Simulation summary

[AM05] NiAs-type chromium antimonide (#194): N(E) within ~0.2 eV of EF = 0.588 states/eV per atom, degree of spin polarisation around EF = 19.82 %, highest spin moment of any atom = 2.681 μ_B [expt.: ordered moment = 2.7 μB (hexagonal, for Cr, neutron diffraction)]